With PBE+D3(BJ), we obtain for monoclinic ZrI₄ (No. 15) (-2.25% biaxial strain in the (001) plane, other dimensions held) an energy relative to the unstrained cell of 3.672 meV/atom and a mean in-plane stress, positive in tension of -0.718 GPa.
Calculations on B1 AgCl (-1% biaxial strain in the (001) plane) with GFN1-xTB (tight binding) yield an energy relative to the unstrained cell of 1.608 meV/atom and a mean in-plane stress, positive in tension of -1.236 GPa.
Calculations on orthorhombic MgCuP (No. 62) (+1.8% shear strain between [001] and [010]) with SevenNet-l3i5 (machine-learned potential) yield an energy relative to the unstrained cell of 0.496 meV/atom and a shear stress of 0.593 GPa.
Calculations on tetragonal Sc₂TaVO₈ (No. 82) (+1.5% biaxial strain in the (001) plane) with PET-MAD-S 1.6 (machine-learned potential) yield an energy relative to the unstrained cell of 5.577 meV/atom and a mean in-plane stress, positive in tension of 5.365 GPa.
With MACE-MPA-0 (machine-learned potential), we obtain for Ba3Zr2TiO9 (P4/mmm) (+1% uniaxial strain along [110]) an energy relative to the unstrained cell of 1.014 meV/atom and a uniaxial stress, positive in tension of 2.209 GPa.
With MACE-MPA-0 (machine-learned potential), we obtain for WMo2N3 (P-3m1) (-1% uniaxial strain along [1-100]) an energy relative to the unstrained cell of 1.720 meV/atom and a uniaxial stress, positive in tension of -5.598 GPa.
Calculations on trigonal CuSbPCl (No. 156) (-2.25% biaxial strain in the (0001) plane, other dimensions held) with DFT (LDA) yield an energy relative to the unstrained cell of 9.476 meV/atom and a mean in-plane stress, positive in tension of -3.429 GPa.
Calculations on monoclinic GaAlSb₂ (No. 8) (+3.38% shear strain between [100] and [010]) with MACE-MPA-0 (machine-learned potential) yield an energy relative to the unstrained cell of 2.059 meV/atom and a shear stress of 0.806 GPa.
Calculations on Fe3CoPdNi (Amm2) (+1.5% uniaxial strain along [001]) with EAM (force field) yield an energy relative to the unstrained cell of 0.426 meV/atom and a uniaxial stress, positive in tension of 0.798 GPa.
Calculations on hexagonal La₂O₃ (+1.5% uniaxial strain along [1-100]) with DFT (LDA) yield an energy relative to the unstrained cell of 1.119 meV/atom and a uniaxial stress, positive in tension of 1.505 GPa.
With AM05, we obtain for Mg10GeBi (C2) (+0.8% biaxial strain in the (001) plane) (remark: doubtful) an energy relative to the unstrained cell of 0.614 meV/atom.
Calculations on tetragonal Sn₅STe₄ (No. 139) (+1.5% uniaxial strain along [001], other dimensions held) with PET-OMAD-S (machine-learned potential) yield an energy relative to the unstrained cell of 2.378 meV/atom and a uniaxial stress, positive in tension of 1.666 GPa.